Simulation summary

Task: estimate the r2SCAN+rVV10 result for Tb:ZrO2 in the antipolar Pbca phase, 12.5 cation% Tb, with compensating V_O on 3.12% of O sites (stress-free, one quasi-random Zr28Tb4O62 cell).
Answer: effective coordination number around Tb 6.8, mean bond distance of Tb to its bonded neighbours 2.310 Å, effective coordination number around Zr 6.6, mean bond distance of Zr to its bonded neighbours 2.142 Å, effective coordination number around O 3.4 and mean bond distance of O to its bonded neighbours 2.154 Å